Simulation summary

- SrZrO2I2 in P4mm: PBE+D3(BJ) (remark: without LO-TO splitting) highest-frequency Γ mode without LO–TO splitting 490 1/cm
- Ba2SrTi3O9 in Cmmm, -2.4% uniaxial strain along [100]: DFT (r2SCAN) maximum first-shell Ba–neighbour separation r_max 2.871 Å, avg. transverse strain ε_T 0.574 %
- ordered SnS0.2Te0.8 in I4/mmm, uniaxially strained by +1.5% along [001]: PET-OMAD-S (machine-learned potential) total energy per atom referenced to zero strain 2.366 meV/atom, longitudinal stress in uniaxial tension (+) or compression (−) 1.660 GPa
- TiSiO4 in Cmmm: rigid-ion Morse (force field) B_0 268 GPa
- Cd3SeTe2 in Imm2: PET-MAD-S 1.6+D3(BJ) (machine-learned potential) V/N 32.4 Å³/atom
- Al2Pt3Ti in P-3m1: EAM (force field) elastic modulus C11 171.5 GPa, elastic modulus C12 114.5 GPa, elastic modulus C13 90.82 GPa, elastic modulus C33 200.1 GPa, elastic modulus C44 5.40 GPa
- NiCoIrSi6 in I4mm, at 12 GPa: DFT (PBE) V/N 13.0 Å³/atom
- HfSn3O8 in I-42m, at 5 GPa: DFT (PBEsol) V/N 11.0 Å³/atom